Relaxed structures from a DFT study of the aqueous cleavage of the Si-Si bond of SiH2(NH2)-SiH3 (a cluster model of silicon-rich nitride) by water; 3 further explicit waters

They can include metastable forms and fragments. Learned potentials proposed many of the starting structures.

The reactants' complex (15 H, 1 N, 4 O and 2 Si atoms, singlet), relaxed in B3LYP-D4 in a continuum of water:
22
pbc="F F F"
N -0.776 1.231 -2.159
Si -2.083 0.349 -1.403
Si -1.978 0.692 0.917
O 0.852 -2.327 -0.153
O 1.633 0.046 -1.237
O 2.258 1.006 1.313
O 1.636 -1.478 2.34
H -0.699 1.139 -3.175
H -0.713 2.224 -1.927
H -1.892 -1.086 -1.735
H -3.439 0.737 -1.891
H -3.153 0.056 1.57
H -0.741 0.113 1.498
H -2.005 2.149 1.222
H 1.093 -1.482 -0.618
H -0.109 -2.405 -0.255
H 0.814 0.508 -1.552
H 1.871 0.482 -0.386
H 3.203 1.169 1.449
H 2.076 0.145 1.766
H 0.865 -1.414 2.923
H 1.286 -1.853 1.492

The products' complex (15 H, 1 N, 4 O and 2 Si atoms, singlet), relaxed in B3LYP-D4 in a continuum of water:
22
pbc="F F F"
N -0.733 -1.475 -2.396
Si 0.353 0.139 -1.635
Si -0.624 -1.918 1.861
O 1.876 1.649 1.61
O -0.837 2.089 1.536
O -0.994 0.382 -0.672
O 1.366 1.437 -1.02
H -0.216 -1.953 -3.14
H -1.63 -1.183 -2.796
H 1.348 -0.891 -1.249
H 0.29 0.651 -3.03
H -1.714 -0.975 2.208
H 0.649 -1.183 1.686
H -0.469 -2.901 2.965
H 2.44 2.424 1.748
H -1.287 1.621 2.255
H 0.127 1.983 1.725
H -0.941 -2.175 -1.677
H 1.784 1.564 0.621
H -0.903 1.033 0.06
H 1.078 2.328 -1.275
H -0.963 -2.648 0.615

An intermediate (15 H, 1 N, 4 O and 2 Si atoms, singlet), relaxed in B3LYP-D4 in a continuum of water:
22
pbc="F F F"
N -2.085 0.919 -2.606
Si -1.375 -0.153 -0.762
Si 0.598 1.077 -1.095
O 1.628 -2.351 0.512
O 0.277 0.25 2.827
O 2.84 -0.675 2.465
O -0.834 -1.021 0.681
H -3.035 0.595 -2.805
H -1.532 0.727 -3.447
H -2.559 0.526 -0.179
H -1.651 -1.333 -1.619
H 0.281 2.527 -1.22
H 1.241 0.663 -2.375
H 1.601 0.922 -0.011
H 2.149 -1.824 1.155
H -0.165 -0.169 2.045
H 0.167 1.204 2.697
H -2.139 1.937 -2.509
H 1.959 -0.255 2.631
H 3.368 0.015 2.036
H -1.476 -1.654 1.039
H 0.741 -1.928 0.539

An intermediate (15 H, 1 N, 4 O and 2 Si atoms, singlet), relaxed in B3LYP-D4 in a continuum of water:
22
pbc="F F F"
N -0.9 1.686 -0.174
Si 0.152 1.857 1.317
Si 0.712 -2.21 1.916
O 0.619 -0.998 -2.252
O -1.594 -1.055 -0.546
O 0.716 1.733 -2.483
O 1.389 0.824 1.175
H -1.693 2.342 -0.188
H -0.34 1.841 -1.052
H -0.763 1.573 2.44
H 0.621 3.252 1.286
H 1.467 -3.408 1.36
H 0.587 -2.682 3.357
H -0.686 -2.649 1.463
H 1.353 -1.351 -1.725
H -2.444 -1.4 -0.861
H -1.345 -1.616 0.217
H -1.293 0.72 -0.264
H -0.169 -1.08 -1.667
H 0.786 0.746 -2.455
H 1.217 -0.182 1.42
H 1.608 2.057 -2.285
